Calculated properties

According to BEEF-vdW on rev-vdW-DF2 geometries, an ordered monolayer of the thiol C4H10S (R-SH → RS* + ½ H2, R = butyl) on bare (100)-oriented copper surface (5.26 molecules per nm², 2 per cell) (remark: not checked against measurements; without the metal adatoms that real thiolates bind) has a reaction energy per molecule (from the uncoated surface and the gas, negative if favourable) of -1.17 eV. According to rev-vdW-DF2, an ordered monolayer of the alcohol C12H26O (R-OH → RO* + H*, R = dodecyl, H* on a surface anion) on clean monoclinic WO3(001) (1.84 molecules per nm², 1 per cell) (remark: not checked against measurements; protons moved, so the layer isn't quite the equation's product) has a reaction energy per molecule (from the uncoated surface and the gas, negative if favourable) of -1.97 eV and a reaction energy per area (from the uncoated surface and the gas, negative if favourable) of -3.6 eV/nm². According to optB88-vdW on rev-vdW-DF2 geometries, an ordered monolayer of the carboxylic acid C19H38O2 (R-COOH → RCOO* + H*, R = octadecyl, H* on a surface anion) on bare monoclinic HfO2(-111) (2.29 molecules per nm², 1 per cell) (remark: not checked against measurements) has a reaction energy per molecule (from the uncoated surface and the gas, negative if favourable) of -4.60 eV. At the optB88-vdW on rev-vdW-DF2 geometries level, an ordered monolayer of the sulfonic acid C8H18O3S (R-SO3H → RSO3* + ½ H2, R = octyl) on bare (0001)-oriented ruthenium surface (4.54 molecules per nm², 2 per cell) (remark: not checked against measurements) shows a reaction energy per molecule (from the uncoated surface and the gas, negative if favourable) of -2.74 eV. At the r2SCAN+rVV10 on rev-vdW-DF2 geometries level, an ordered monolayer of the alkyne C20H38 (R-C≡CH → RCC* + ½ H2, R = octadecyl) on bare (110)-oriented tungsten surface (4.72 molecules per nm², 1 per cell) (remark: not checked against measurements) shows a reaction energy per molecule (from the uncoated surface and the gas, negative if favourable) of -5.48 eV and a work function of the uncoated surface of 5.02 eV. At the rev-vdW-DF2 level, an ordered monolayer of the alkyne C8H6 (Si-H* + R-C≡CH → Si-CH=CHR*, R = phenyl) on Si(111), with one H on each top Si atom (3.13 molecules per nm², 2 per cell) (remark: not checked against measurements) shows a reaction energy per molecule (from the uncoated surface and the gas, negative if favourable) of -2.36 eV and a reaction energy per area (from the uncoated surface and the gas, negative if favourable) of -7.4 eV/nm². According to rev-vdW-DF2, an ordered monolayer of the aminosilane C6H17NSi (O-H* + R-SiMe2(NMe2) → O-SiMe2R* + HNMe2, R = ethyl) on OH-terminated α-quartz SiO2(0001) with 9.7 geminal OH groups per nm² (1.95 molecules per nm², 2 per cell) (remark: not checked against measurements) has a reaction energy per molecule (from the uncoated surface and the gas, negative if favourable) of -0.75 eV and a reaction energy per area (from the uncoated surface and the gas, negative if favourable) of -1.5 eV/nm². At the optB88-vdW on rev-vdW-DF2 geometries level, an ordered monolayer of the phosphonic acid C12H24F3O3P (R-PO(OH)2 → RPO3H* + ½ H2, R = 12,12,12-trifluorododecyl) on bare Mo(110) (4.09 molecules per nm², 2 per cell) (remark: not checked against measurements) shows a reaction energy per molecule (from the uncoated surface and the gas, negative if favourable) of -4.23 eV. At the optB88-vdW on rev-vdW-DF2 geometries level, an ordered monolayer of the phosphonic acid C11H25O3P (R-PO(OH)2 → RPO3H* + ½ H2, R = undecyl) on bare Co(0001) (3.17 molecules per nm², 1 per cell) (remark: not checked against measurements) shows a reaction energy per molecule (from the uncoated surface and the gas, negative if favourable) of -2.95 eV. According to BEEF-vdW on rev-vdW-DF2 geometries, an ordered monolayer of the thiol C8H18S (R-SH → RS* + ½ H2, R = octyl) on bare TiN(100) (4.48 molecules per nm², 2 per cell) (remark: not checked against measurements) has a reaction energy per molecule (from the uncoated surface and the gas, negative if favourable) of -1.35 eV and a work function of the uncoated surface of 3.14 eV. At the rev-vdW-DF2 level, an ordered monolayer of the silanetriol C10H7F17O3Si (O-H* + R-Si(OH)3 → O-Si(OH)2R* + H2O, R = 1H,1H,2H,2H-perfluorodecyl) on hydroxylated α-Al2O3(0001) surface with 15.3 bridging OH groups per nm² (2.56 molecules per nm², 1 per cell) (remark: not checked against measurements; the silanes aren't cross-linked) shows a reaction energy per molecule (from the uncoated surface and the gas, negative if favourable) of -1.00 eV and a reaction energy per area (from the uncoated surface and the gas, negative if favourable) of -2.6 eV/nm². At the r2SCAN+rVV10 on rev-vdW-DF2 geometries level, an ordered monolayer of the thiol C11H24S (R-SH → RS* + H*, R = undecyl, H* on a surface anion) on pristine Cu2O(111) (4.84 molecules per nm², 3 per cell) (remark: not checked against measurements; a non-stoichiometric surface may be more stable; the molecules pull a cation off the surface, and may etch it) shows a reaction energy per molecule (from the uncoated surface and the gas, negative if favourable) of -2.66 eV. According to optB88-vdW on rev-vdW-DF2 geometries, an ordered monolayer of the phosphonic acid C4H11O3P (R-PO(OH)2 → RPO3H* + H*, R = butyl, H* on a surface anion) on bare anatase TiO2(101) (5.17 molecules per nm², 2 per cell) (remark: not checked against measurements; protons moved, so the layer isn't quite the equation's product) has a reaction energy per molecule (from the uncoated surface and the gas, negative if favourable) of -2.42 eV. At the BEEF-vdW on rev-vdW-DF2 geometries level, an ordered monolayer of the phosphonic acid C12H27O3P (R-PO(OH)2 → RPO3H* + ½ H2, R = dodecyl) on bare Au(111) (3.92 molecules per nm², 2 per cell) (remark: not checked against measurements; without the herringbone reconstruction) shows a reaction energy per molecule (from the uncoated surface and the gas, negative if favourable) of -0.75 eV and a work function of the uncoated surface of 5.39 eV. At the optB88-vdW on rev-vdW-DF2 geometries level, an ordered monolayer of the thiol C4H10S (R-SH → RS* + ½ H2, R = butyl) on bare Ir(111) (5.24 molecules per nm², 1 per cell) (remark: not checked against measurements; a thicker slab probably binds a little more strongly) shows a reaction energy per molecule (from the uncoated surface and the gas, negative if favourable) of -1.92 eV. At the optB88-vdW on rev-vdW-DF2 geometries level, an ordered monolayer of the alkene C12H7F17 (Ge-H* + R-CH=CH2 → Ge-CH2CH2R*, R = 1H,1H,2H,2H-perfluorodecyl) on 2×1 reconstruction of Ge(100) with one H at each end of every dimer (3.13 molecules per nm², 2 per cell) (remark: not checked against measurements) shows a reaction energy per molecule (from the uncoated surface and the gas, negative if favourable) of -2.49 eV.